Computed values

When Sb2 Se2 Te1 in C2/m, monoclinic is calculated with strained cells' stresses (r²SCAN+rVV10), the AMSET input longitudinal modulus is 47 GPa. We ran strained cells' stresses (r²SCAN) on MgGe2O3 in Pnma and found that its AMSET input longitudinal modulus is 101 GPa.